formula & space group & method & result \\
\hline
Ta4NbMo & C2/m & r²SCAN & Drude plasma energy ħΩ_p 6.79 eV; Fermi velocity v$_{F}$ (rms) 5.39 ×10⁵ m/s; resistivity–mean free path product (ρλ) 6.03 ×10⁻¹⁶ Ω m²; minimum plasma energy ħω_p 5.14 eV; ω$_{p}$,max 7.64 eV; product of bulk resistivity and mean free path (ρ$_{0λ}$) along the optimal axis 4.63 ×10⁻¹⁶ Ω m² \\
As1 Ge2 Ni6 & P$\bar{6}$2m & r²SCAN & L* (CIELAB colour) 80; CIELAB a* 0.00; CIELAB yellow-blue coordinate b* 9; chroma in the CIE L*a*b* colour space 9 \\
Cs3RbCa2F9 & P-3m1 & r²SCAN & Bader volume averaged over Cs sites 36.7 Å^3; Bader volume averaged over Rb sites 22.8 Å^3; Bader volume averaged over Ca sites 11.4 Å^3; Bader volume averaged over F sites 17.6 Å^3 \\
C$_{16}$H$_{15}$N$_{3}$O & P$\bar{1}$ & r2SCAN+rVV10 & m*$_{DOS}$ (electrons) 5.7 m₀; effective density of states for electrons at room temperature 3.4e+20 cm^-3; energy distance from the lowest conduction band to the next 0.09 eV; effective mass of holes 24 m₀; hole density-of-states effective mass 11 m₀; effective density of states in the valence band at room temperature 8.7e+20 cm^-3 \\
Br6 Cs1 Sb1 Tl2 & R3 & r2SCAN shifted to the HSE06 gap + SOC & real part of the refractive index at 589 nm with the electric field perpendicular to c 2.21; n$_{c}$(589 nm) 2.19 \\
C$_{18}$H$_{30}$CoN$_{8}$O$_{10}$ & P$\bar{1}$ & r2SCAN+rVV10 & average Bader charge of Co 1.43 e; average Bader charge of C 0.60 e; average Bader charge of O -1.28 e; average Bader charge of N -1.08 e; average Bader charge of H 0.31 e \\
C8H6BrNS2 & P21 & r2SCAN+rVV10 & stiffness matrix element C$_{44}$ 1.8 GPa; stiffness matrix element C$_{55}$ 7.8 GPa; stiffness matrix element C$_{66}$ 6.1 GPa; stiffness matrix element C$_{15}$ -2.4 GPa; stiffness matrix element C$_{25}$ 2.0 GPa; stiffness matrix element C$_{35}$ 1.1 GPa \\
Ga4 Rh1 Ru2 Sc1 & R$\bar{3}$m & r²SCAN & λ$_{dip}$ (reflectance) 580 nm; reflectivity at the dip wavelength 49 % \\
CuScSeS & C2/m & HSE & computed bandgap energy 1.68 eV \\
Ag5 Ga6 Mg1 & C2/m & r²SCAN & imaginary part of the interband dielectric function at 3 eV 6.7; imaginary part of the interband dielectric function at 5 eV 3.9 \\
C$_{42}$H$_{24}$N$_{4}$ & P$\bar{1}$ & r2SCAN+rVV10 shifted to the HSE06 gap & n(589 nm) at 17° from c 2.14; index of refraction at 16° to the a-axis for a wavelength of 589 nm 1.54; n(589 nm) at 26° from the b axis 2.17 \\
K2MnCrN4 & C2 & HSE & computed bandgap E$_{g}$ for a single spin orientation 1.03 eV \\
Cu3 Zn1 & Imm2 & r²SCAN & bare Drude plasma energy 8.25 eV; minimum principal-axis bare plasma energy ħω_p,min 8.04 eV; energy of the lowest plasmon mode 12.84 eV; quasi-static Q$_{LSPR}$ (−ε$_{1}$/ε$_{2}$) at 633 nm 2.0; solar absorptance α$_{s}$ (opaque) 20 %; visible transmittance T$_{vis}$ at a film thickness of 10 nm 34 % \\
Ag1 Nb3 O8 & Ibam & r2SCAN shifted to the HSE06 gap & direct-transition absorption onset at α = 1 × 10⁴ cm⁻¹ 3.08 eV; computed absorption onset energy minus bandgap 0.04 eV; direct-transition absorption onset at α = 10 × 10⁴ cm⁻¹ 3.83 eV; coefficient of direct absorption for 589 nm light 0.00 per μm; limiting efficiency of a 0.5-micrometre-thick solar cell based on the direct absorption spectrum 3.6 % \\
RbFeS2 & Immm & r2SCAN+rVV10 shifted to the HSE06 gap & refractive index n along [100] at λ = 589 nm 2.70; refractive index n along [010] at λ = 589 nm 2.46; n$_{c}$(589 nm) 2.30 \\
Al2 Au7 Cu2 & Immm & r²SCAN & volume-normalized absorption cross section of a small nanosphere in water (400–700 nm) 23 μm²/μm³; volume-normalized absorption cross section of a small nanosphere in water (700–1350 nm) 3.0 μm²/μm³ \\